Simulation summary

compound; symmetry; case; method; remark; result
SnPt3S2Se6; #6; -; r2SCAN+D3(BJ)+SOC; -; theoretical lowest direct bandgap 0.992 eV
ZnPbF6; R-3; (10-10) surface, 4.6 Å film; r2SCAN; doubtful: it includes the strain energy of another functional's geometry; E_surf 0.60 J m-2
Mg2Rh2Si; #127; neutral C interstitial (C_i), 40-atom cell; BEEF-vdW; -; electronic density of states near the Fermi level (within about 0.4 eV) 0.312 states/eV per atom
vanadium; -; (0001)-oriented slab, about 11 Å thick, with Nb for the outermost V; HSE06; -; electron work function 3.20 eV